Computed values

Compound; Space group; System; Method; Remark; Result
ZrGa₂Al intermetallic; I-4m2, no. 119; (1 0 0) face, thickness t = 3.9 Å; DFT-r2SCAN; doubtful; average DOS within approximately ±0.2 eV of the Fermi level 0.436 states/eV per atom
Zr5NbB4C; C2/m; -; DFT-HSE06; -; calculated band gap 0.0 eV
CaLa₄Au₅ intermetallic; P4/mmm, no. 123; -; PET-OMAD-S (machine-learned potential); -; "single-crystal elastic constant C44 16.10 GPa; polycrystalline Poisson's ratio ν (Hill average) 0.393; aggregate compressional wave velocity VP 2.861 km/s; isotropic aggregate VS 1.202 km/s; Debye temperature ΘD from the average sound velocity 137.7 K"
La4CuZn; P4/mmm; (110) surface, 10.5 Å film; r2SCAN+SOC; doubtful: it includes the strain energy of another functional's geometry; surface energy σ 0.8 J/m^2
In₅P₂Sb₃; Cm, no. 8; neutral antimony-on-indium antisite (site 3 of 5), 40-atom host supercell; DFT-r2SCAN; -; "average displacement of first-nearest-neighbor atoms away from the defect site 0.054 Å; maximum host-atom displacement 0.150 Å"
manganese(II) bromide; P6₃mc, no. 186; neutral vacancy on the manganese sublattice, 24-atom host supercell; r2SCAN+rVV10; -; "average displacement of first-nearest-neighbor atoms away from the defect site 0.022 Å; maximum host-atom displacement 0.193 Å"
Cd₂SeTe; P4/nmm, no. 129; -; DFT-HSE06; doubtful: it includes the strain energy of another functional's geometry; formation enthalpy -0.5 eV per atom
Ag4AuSnBiSb; I212121; -; DFT-r2SCAN; -; mean Bi–neighbor distance (12 nearest neighbors) 3.123 Å